First-principles data

formula	case	functional	remark	core-level Cl 2p3/2 binding energy (from the vacuum level of the adsorbate-free surface, calibrated to one measured line) [eV]
(101)-oriented α-cristobalite SiO<sub>2</sub> with a single-silanol surface concentration of 4.9 × 10¹⁴ cm⁻²	Cl atom (in Cl2Hf; bonded to Hf; accepting an H bond from O; one of 2 alike) of the adsorbed product of the step O-HfCl3* + H → O-HfCl2* + HCl (earlier: HfCl4 binds at O-H and loses Cl as HCl), coverage 0.61 per nm²	PBEsol ΔSCF on r²SCAN+rVV10 geometries	its lab check passed, but had no case like this; the product may have lower forms	204.40